At the r²SCAN level, SrPdNiAl5 intermetallic (Imm2) shows a θ_D from elastic constants of 435.4 K.
According to LDA, Ba2TiSnS6 (barium titanium tin sulfide) (P4mm) ((001)-plane biaxial strain: -2.4%, cell clamped out of plane) (remark: doubtful: it relaxed to a cell whose proportions differ from the given one's by over 8%) has a density of states within about 0.2 eV of the Fermi energy of 0.260 states/eV per atom, a strain energy per atom of 14.39 meV atom⁻¹ and an average in-plane stress (tensile positive) of -4.422 GPa.